formula & system & theory & remark & result \\
\hline
V_O in low-density a-InGaZnO$_4$ (5.53 g/cm³) & - & HISS & a learned potential made the glass; not checked against measurements; in r2SCAN it would probably ionise first at most sites; a larger cell would probably lower r2SCAN's barrier at most sites & site-to-site standard deviation of the minimum single-hop vacancy migration barrier, q = 0 0.98 eV \\
low quartz (silicon dioxide) & $\mathrm{Fe_{Si}}$ defect, charge 0, spin 2, about C2 symmetry, nucleus: O with 2 Si at 1.61 to 1.62 Å, 3.51 Å from the atom with the most spin, mean of 2 alike & hybrid DFT (HSE06) & - & principal component of A(¹⁷O) with the smallest absolute value -0.15 MHz; intermediate-magnitude principal value of the ¹⁷O hyperfine tensor -0.18 MHz; largest-magnitude principal value of the ¹⁷O hyperfine tensor -1.00 MHz; core correction A$_{1c}$ to the ¹⁷O Fermi-contact hyperfine coupling 0.04 MHz \\